First-principles data

* bare (100) face of TiN, Mo(CO)6 adsorbed on a full inhibitor layer of hexanethiol (bound by HexSH → C6H13S* + ½ H2; 5.6 per nm²), less one molecule per cell,, 1.78 nm² cell, gas at 10 Pa: transition-state theory on rev-vdW-DF2//r2SCAN+rVV10 (remark: not checked against measurements; with estimated vibrations) log10(equilibrium coverage) of the molecularly adsorbed species at 250 °C, as a fraction of sites and with reactions neglected -9.2
* hydroxylated monoclinic HfO2(-111) slab with a terminal OH density of 2.3 nm⁻² and a bridging OH density of 2.3 nm⁻², MoO2Cl2 adsorbed on a full inhibitor layer of butanethiol (bound by BuSH + OH* → C4H9S* + H2O; 3.8 per nm²), less one molecule per cell,, 1.31 nm² cell, gas at 10 Pa: transition-state theory on HSE06-D3(BJ)//r2SCAN+rVV10 (remark: not checked against measurements; with estimated vibrations) log10(equilibrium coverage) of the molecularly adsorbed species at 400 °C, as a fraction of sites and with reactions neglected 0.0